DFT results

[HSE06] nitrided SiO2 film on a 4H-SiC(11-20) substrate, N atom (bonded to 3 Si at 1.76 to 1.79 Å; 1.8 Å from the defect's centre; 0.9 Å into the 4H-SiC from the interface) at a Si dangling bond (backed by two C and one N) (charge 0; spin moment 1 μB; 0.7 Å into the 4H-SiC from the interface) in a stack (remark: one small model of the interface): intrinsic-atomic-orbital (IAO) charge of N (ground state) = -1.05 e
[transition-state theory on rev-vdW-DF2//r2SCAN+rVV10] clean Ru(0001), reaction [C2H5O]* + Ru(tmm)(CO)3 → [C2H5O]Ru(tmm)(CO)2* + CO (Ru(tmm)(CO)3 = tricarbonyl(trimethylenemethane)ruthenium) at a full inhibitor layer of ethanol (bound by EtOH → C2H5O* + ½ H2; 5.7 per nm²), 1.57 nm² slab cell, gas phase at 10 Pa (remark: not checked against measurements; from a constrained structure, not a true saddle; with estimated vibrations): log10 of the rate constant of the reaction from the adsorbed state in s⁻¹ (250 °C) = -24.8
[PBEsol on r2SCAN+rVV10 geometries] short-circuited capacitor of tetragonal P4mm BaTiO3(001) with Co-terminated CoAl(001) electrodes, 17 cation layers, BaO-terminated, CsCl-type CoAl strained to match the film, abrupt interfaces, single domain (remark: the same calculation in r2SCAN+rVV10 missed its lab check; sensitive to spin; carriers spilled into the film in r2SCAN+rVV10, so barriers and fields reflect a pinned band edge, not the interface; includes any change in the interface's bonding): change in the electron barrier on polarization switching (pointing away from the electrode minus toward it) = 0.61 eV
[r2SCAN] W2C [P-31m], interstitial H, most stable site, H next to 6 W and 2 C: vibrational energy ħω of H in the fixed host (lowest of three modes) = 40 meV, vibrational energy ħω of H in the fixed host (middle of three modes) = 40 meV, vibrational energy ħω of H in the fixed host (highest of three modes) = 131 meV